Calculated properties

According to PBEsol, Mn2InB2 in Cmmm (remark: without LO-TO splitting) has a highest phonon wavenumber at q = 0 (without LO–TO splitting) of 929 1/cm.